Calculated properties

C₃CaTa₂ (P3̄m1) by r2SCAN meta-GGA -> formation energy -0.43 eV/atom
BFeTa (P6̄2m) by r2SCAN meta-GGA -> magnetic moment 0.11 μB/atom
BTa₂ (I4/m), (101) surface plane by r2SCAN meta-GGA -> work function 3.55 eV
CaPt4Si2 (Pnma) by r2SCAN meta-GGA -> magnetic moment 0.00 μB/atom